Calculated properties

Within transition-state theory on optB88-vdW//r2SCAN+rVV10 (no better than guessing on published processes), the initial uptake of bis(acetylacetonato)dicarbonylruthenium with no inhibitor on Si(100)-(2×1), with one H on each dimer atom versus amorphous SiO2 with 4.1 OH per nm² (precursor at 10 Pa) (remark: r2SCAN+rVV10 missed its lab check on sticking probabilities; first steps on ideal surfaces, not a film's selectivity; one patch of a glass that a learned potential made; the limits are for a further step that takes 1 s or no time; the slab has a lower form; this approach missed its lab check on selectivity; uptake on H-terminated Si may be too low; uptake on SiO2 is rough) is found to have a decadic logarithm of the rate of uptake on H-terminated Si normalised to that on SiO2 (lower bound, 150 °C) of -14.7 and an upper bound on log₁₀[r_uptake(H-terminated Si)/r_uptake(SiO2)] at T = 150 °C of -7.1.